PBEsol on HSE06 geometries predicts that Te on O's site in monoclinic ZrO2 (P21/c) (charge -1, spin 1/2, on the O site with 3 Zr at a mean 2.09 Å, about C1 symmetry, nucleus: Zr with 6 O at 2.11 to 2.26 Å and 1 Te at 2.60 Å, with the most spin) has an atomic spin population (Voronoi partitioning) of 0.303 electrons.
DD-PBE0 on HSE06 geometries gives niobium at the silicon position in β-Si₃N₄ (charge 0, spin 1/2, about Cs symmetry, nucleus: Si with 4 N at 1.73 to 1.75 Å, 4.58 Å from the atom with the most spin) an atomic spin population (Voronoi partitioning) of 0.004 electrons.
HSE06 gives a gallium antisite on the arsenic site complexed with a hydrogen interstitial defect in GaAs (charge 0, spin 1/2, about Cs symmetry, nucleus: Ga with 3 As at 2.43 to 2.45 Å, 1 Ga at 2.57 Å and 1 H at 2.74 Å, 2.57 Å from the atom with the most spin) an atomic spin population (Voronoi partitioning) of 0.211 electrons, a s-orbital spin population in the atom's PAW sphere of 0.024 electrons, a local p-channel spin population (PAW-sphere projection) of 0.164 electrons and an atomic d spin population ρd (PAW sphere) of 0.014 electrons.
PBEsol on HSE06 geometries gives Bi on Si's site next to S on Si's site in diamond cubic Si (Fd-3m) (charge 0, spin 1/2, about Cs symmetry, nucleus: Si with 1 S at 2.33 Å and 3 Si at 2.33 to 2.35 Å, with the most spin, mean of 2 alike) (remark: probably depends on the cell's size) an atomic spin population (Voronoi partitioning) of 0.078 electrons.
DD-PBE0 on HSE06 geometries predicts that osmium at the hafnium position in monoclinic HfO₂ (P2₁/c) (charge +1, spin 3/2, about C1 symmetry, nucleus: Os with 6 O at 1.89 to 2.05 Å, part of the defect and with the most spin) has an atomic spin population (Voronoi partitioning) of 2.114 electrons.
r2SCAN on HSE06 geometries predicts that Ru on Ti's site in rutile TiO2 (P42/mnm) (charge +2, spin 1, about C2 symmetry, nucleus: Ti with 6 O at 1.83 to 2.12 Å, 3.04 Å from the atom with the most spin, mean of 2 alike) has an atomic spin population (Voronoi partitioning) of 0.009 electrons.
DD-PBE0 on HSE06 geometries gives Zr on La's site next to a vacancy of O in hexagonal La2O3 (P-3m1) (charge 0, spin 1/2, on the O site with 4 La at a mean 2.39 Å, about Cs symmetry, nucleus: La with 7 O at 2.37 to 2.88 Å, 3.62 Å from the atom with the most spin, mean of 2 alike) (remark: this charge is never the stable one) an atomic spin population (Voronoi partitioning) of 0.041 electrons.
PBEsol on HSE06 geometries gives Mg on Si's site next to interstitial C in 4H-SiC (P63mc) (4H polytype, charge -1, spin 1/2, on the quasi-cubic site of Si, about Cs symmetry, nucleus: Si with 4 C at 1.82 to 1.91 Å, 3.28 Å from the atom with the most spin, mean of 2 alike) an atomic spin population (Voronoi partitioning) of 0.007 electrons.
r2SCAN on HSE06 geometries gives W on C's site in C (Fd-3m) (charge +1, spin 1/2, about D2d symmetry, nucleus: C with 4 C at 1.53 to 1.55 Å, 4.38 Å from the atom with the most spin, mean of 8 alike) an atomic spin population (Voronoi partitioning) of 0.000 electrons.
DD-PBE0 on HSE06 geometries predicts that yttrium at the aluminum position complexed with a nitrogen vacancy in AlN (charge 0, spin 1/2, about Cs symmetry, nucleus: Al with 3 N at 1.86 to 1.93 Å, 2.98 Å from the atom with the most spin, mean of 2 alike) has an atomic spin population (Voronoi partitioning) of 0.083 electrons.
r2SCAN on HSE06 geometries predicts that lanthanum at the hafnium position complexed with tungsten at the hafnium position in HfZrO₄ (Pc) (polar orthorhombic phase, Hf and Zr in alternate (001) planes, charge -1, spin 1, about C1 symmetry, nucleus: W with 7 O at 2.02 to 2.19 Å, part of the defect and with the most spin) has an atomic spin population (Voronoi partitioning) of 1.466 electrons.
HSE06 predicts that lanthanum at the hafnium position complexed with titanium at the hafnium position in hafnon (HfSiO₄) (charge +1, spin 1, about C1 symmetry, nucleus: La with 8 O at 2.31 to 2.46 Å, part of the defect, 4.83 Å from the atom with the most spin) has an atomic spin population (Voronoi partitioning) of 0.007 electrons, a s-orbital spin population in the atom's PAW sphere of 0.001 electrons, a local p-channel spin population (PAW-sphere projection) of 0.006 electrons and a f-orbital spin population in the atom's PAW sphere of 0.001 electrons.
HSE06 gives a substitutional copper dopant in Ge (at the measured lattice, charge -1, spin 1, about C3v symmetry, nucleus: Ge with 4 Ge at 2.45 Å, 6.2 Å from the atom with the most spin, mean of 3 alike) (remark: the ground state is unsure; probably depends on the cell's size; sensitive to the k-mesh) an atomic spin population (Voronoi partitioning) of 0.019 electrons, a s-orbital spin population in the atom's PAW sphere of 0.001 electrons and a local p-channel spin population (PAW-sphere projection) of 0.012 electrons.
HSE06 gives zirconium at the silicon position complexed with zirconium at the silicon position in low quartz (SiO₂) (charge -1, spin 1/2, about C1 symmetry, nucleus: Zr with 4 O at 1.93 to 1.97 Å, part of the defect, 3.06 Å from the atom with the most spin) (remark: a lower, rearranged state exists) an atomic spin population (Voronoi partitioning) of 0.260 electrons, a s-orbital spin population in the atom's PAW sphere of 0.027 electrons, a local p-channel spin population (PAW-sphere projection) of 0.008 electrons, an atomic d spin population ρd (PAW sphere) of 0.117 electrons and a f-orbital spin population in the atom's PAW sphere of 0.002 electrons.
PBEsol on HSE06 geometries gives gallium at the tin position complexed with antimony at the tin position in cassiterite (SnO₂) (charge +1, spin 1/2, about Cs symmetry, nucleus: Sn with 6 O at 2.05 to 2.09 Å, 4.72 Å from the atom with the most spin, mean of 2 alike) an atomic spin population (Voronoi partitioning) of -0.001 electrons.
PBEsol on HSE06 geometries gives tungsten at the gallium position in GaP (charge +1, spin 1, about Td symmetry, nucleus: Ga with 4 P at 2.36 to 2.37 Å, 7.71 Å from the atom with the most spin, mean of 12 alike) an atomic spin population (Voronoi partitioning) of 0.002 electrons.
HSE06 gives fluorine at the nitrogen position complexed with indium at the gallium position in GaN (charge +1, spin 1/2, about Cs symmetry, nucleus: Ga with 4 N at 1.93 to 1.95 Å, 3.26 Å from the atom with the most spin, mean of 2 alike) (remark: this charge is never the stable one) an atomic spin population (Voronoi partitioning) of 0.005 electrons, a s-orbital spin population in the atom's PAW sphere of 0.002 electrons, a local p-channel spin population (PAW-sphere projection) of 0.002 electrons and an atomic d spin population ρd (PAW sphere) of 0.002 electrons.
PBEsol on HSE06 geometries gives molybdenum at the germanium position in rutile GeO₂ (charge +1, spin 1/2, about D2h symmetry, nucleus: Ge with 6 O at 1.85 to 1.92 Å, 2.94 Å from the atom with the most spin, mean of 2 alike) an atomic spin population (Voronoi partitioning) of 0.021 electrons.
PBEsol on HSE06 geometries gives aluminum at the yttrium position complexed with hafnium at the yttrium position in bixbyite Y₂O₃ (charge 0, spin 1/2, on the Y site with 6 O at a mean 2.28 Å and the Y site with 6 O at a mean 2.28 Å, about C1 symmetry, nucleus: Hf with 6 O at 2.00 to 2.20 Å, part of the defect, 5.19 Å from the atom with the most spin) an atomic spin population (Voronoi partitioning) of 0.004 electrons.